With r²SCAN+rVV10, we obtain for the reaction Ru(dmbd)(CO)3 → Ru(dmbd)(CO)2* + CO (Ru(dmbd)(CO)3 = tricarbonyl(2,3-dimethylbutadiene)ruthenium) on a-Al₂O₃ (F coverage: 7.2 nm⁻²) (1.11 nm² cell) (remark: one patch of a glass that a learned potential made; the slab has a lower form) a Ru-F distance at the transition state (a bond that the reaction forms) of 2.53 Å, a Ru-C distance at the transition state (a bond that the reaction breaks) of 2.88 Å, a lower bound on the transition state's imaginary frequency of 65 cm-1 and a zero-point correction to the transition-state energy (relative to the separated reactants) of -0.02 eV.